r²SCAN gives Gd₃TaO₇ (gadolinium tantalum oxide) [P1̄, no. 2] a ratio of bulk modulus to shear modulus of 1.96, a longitudinal speed of sound of 5.72 km/s, a transverse speed of sound of 3.15 km/s, an average acoustic velocity of 3.51 km/s, a θ_Debye of 436 K and a κ_L,min of 1.2 W/m-K.
r²SCAN gives La3Co [Pnma] (remark: metallic, and in good metals electrons carry most of the heat) a ratio of bulk modulus to shear modulus of 2.54, a longitudinal speed of sound of 2.66 km/s, a transverse speed of sound of 1.35 km/s, an average acoustic velocity of 1.52 km/s, a θ_Debye of 145 K and a κ_L,min of 0.31 W/m-K.
r²SCAN gives Yb₂MgSi₂ (ytterbium magnesium silicide) [P4/mbm, no. 127] (remark: metallic, and in good metals electrons carry most of the heat) a ratio of bulk modulus to shear modulus of 1.21, a longitudinal speed of sound of 4.48 km/s, a transverse speed of sound of 2.81 km/s, an average acoustic velocity of 3.10 km/s, a θ_Debye of 331 K and a κ_L,min of 0.72 W/m-K.
r²SCAN gives TmRhGe (thulium rhodium germanide) [Pnma, no. 62] (remark: metallic, and in good metals electrons carry most of the heat) a ratio of bulk modulus to shear modulus of 2.15, a longitudinal speed of sound of 4.56 km/s, a transverse speed of sound of 2.44 km/s, an average acoustic velocity of 2.73 km/s, a θ_Debye of 310 K and a κ_L,min of 0.77 W/m-K.
r²SCAN gives Rh₄Pt₂Sn₂B (rhodium platinum tin boride) [I4/mmm, no. 139] (remark: metallic, and in good metals electrons carry most of the heat) a ratio of bulk modulus to shear modulus of 3.11, a longitudinal speed of sound of 4.85 km/s, a transverse speed of sound of 2.30 km/s, an average acoustic velocity of 2.59 km/s, a θ_Debye of 314 K and a κ_L,min of 0.88 W/m-K.
r²SCAN gives Y₃Pd₇Si₄ (yttrium palladium silicide) [C2/m, no. 12] (remark: metallic, and in good metals electrons carry most of the heat) a ratio of bulk modulus to shear modulus of 2.32, a longitudinal speed of sound of 5.26 km/s, a transverse speed of sound of 2.75 km/s, an average acoustic velocity of 3.08 km/s, a θ_Debye of 356 K and a κ_L,min of 0.90 W/m-K.
r2SCAN+U gives MgNiPt₂O₆ (magnesium nickel platinum oxide) [Cmmm, no. 65] a ratio of bulk modulus to shear modulus of 2.71, a longitudinal speed of sound of 6.04 km/s, a transverse speed of sound of 3.00 km/s, an average acoustic velocity of 3.37 km/s, a θ_Debye of 457 K and a κ_L,min of 1.4 W/m-K.
r²SCAN predicts that Pd₄Pt₃P₂ (palladium platinum phosphide) [P1̄, no. 2] (remark: metallic, and in good metals electrons carry most of the heat) has a ratio of bulk modulus to shear modulus of 4.85, a longitudinal speed of sound of 4.26 km/s, a transverse speed of sound of 1.71 km/s, an average acoustic velocity of 1.94 km/s, a θ_Debye of 232 K and a κ_L,min of 0.69 W/m-K.
r²SCAN predicts that scheelite-type lead(II) tungstate [I4₁/a, no. 88] has a ratio of bulk modulus to shear modulus of 2.88, a longitudinal speed of sound of 3.65 km/s, a transverse speed of sound of 1.78 km/s, an average acoustic velocity of 2.00 km/s, a θ_Debye of 241 K and a κ_L,min of 0.66 W/m-K.
r2SCAN+U gives Ba3Mn2V4O14F2 [C2/m] a ratio of bulk modulus to shear modulus of 1.90, a longitudinal speed of sound of 4.67 km/s, a transverse speed of sound of 2.60 km/s, an average acoustic velocity of 2.90 km/s, a θ_Debye of 353 K and a κ_L,min of 0.92 W/m-K.
r2SCAN+rVV10 gives nickel thiogallate (NiGa₂S₄) [P3̄m1, no. 164] a ratio of bulk modulus to shear modulus of 1.69, a longitudinal speed of sound of 4.54 km/s, a transverse speed of sound of 2.61 km/s, an average acoustic velocity of 2.90 km/s, a θ_Debye of 321 K and a κ_L,min of 0.75 W/m-K.
r²SCAN gives lanthanum metaborate (LaB₃O₆) [C2/c, no. 15] a ratio of bulk modulus to shear modulus of 2.27, a longitudinal speed of sound of 6.96 km/s, a transverse speed of sound of 3.66 km/s, an average acoustic velocity of 4.10 km/s, a θ_Debye of 556 K and a κ_L,min of 1.7 W/m-K.
r²SCAN predicts that intermetallic MgHfRhZn [F4̄3m, no. 216] (remark: metallic, and in good metals electrons carry most of the heat) has a ratio of bulk modulus to shear modulus of 2.61, a longitudinal speed of sound of 4.59 km/s, a transverse speed of sound of 2.31 km/s, an average acoustic velocity of 2.59 km/s, a θ_Debye of 303 K and a κ_L,min of 0.79 W/m-K.
r²SCAN predicts that Rh2Ir2Cu [P-3m1] (remark: metallic, and in good metals electrons carry most of the heat) has a ratio of bulk modulus to shear modulus of 2.18, a longitudinal speed of sound of 5.33 km/s, a transverse speed of sound of 2.84 km/s, an average acoustic velocity of 3.18 km/s, a θ_Debye of 396 K and a κ_L,min of 1.1 W/m-K.
r²SCAN gives Sc3Pt7Si4 [C2/m] (remark: metallic, and in good metals electrons carry most of the heat) a ratio of bulk modulus to shear modulus of 2.56, a longitudinal speed of sound of 4.82 km/s, a transverse speed of sound of 2.44 km/s, an average acoustic velocity of 2.74 km/s, a θ_Debye of 324 K and a κ_L,min of 0.85 W/m-K.
r2SCAN+U predicts that chromium antimonate (CrSbO₄) [I4̄m2, no. 119] has a ratio of bulk modulus to shear modulus of 2.08, a longitudinal speed of sound of 7.07 km/s, a transverse speed of sound of 3.82 km/s, an average acoustic velocity of 4.27 km/s, a θ_Debye of 554 K and a κ_L,min of 1.6 W/m-K.